According to r2SCAN+rVV10, CH4 on amorphous SiO2 bearing 4.1 nm⁻² F (coverage 0.69 per nm², intact) (remark: not checked against measurements; one small patch, and a learned potential made the glass; the surface is metastable, as it has a lower form) has an E_ad (negative values indicate attraction to the surface) of -0.20 eV.